First-principles data

| Crystal | Space group | Case | Method | Remark | Result |
|---|---|---|---|---|---|
| Ca2Mg2Cu | R-3m, No. 166 | (11-20) face, thickness t = 5.2 Å | DFT-r2SCAN | - | calculated band-gap energy 0.0 eV |
| Mg6IrPd2 | P-3m1, No. 164 | neutral magnesium monovacancy (V_Mg) (next to 1 Ir, 3 Mg and 3 Pd), supercell size: 36 atoms, reference: pure elements | MACE-MPA-0 (machine-learned potential) | - | E_f 0.7 eV |
| PbTe | Cmcm, No. 63 | substitutional bismuth on the tellurium site (Bi_Te), 1 out of 16 | optB88-vdW | doubtful: it includes the strain energy of another functional's geometry | substitution energy 1.3 eV |
| K3AlO3 | C2/m, No. 12 | neutral oxygen monovacancy (V_O) (3-fold site), supercell size: 28 atoms, reference: pure elements | DFT-PBEsol | - | E_f 5.9 eV |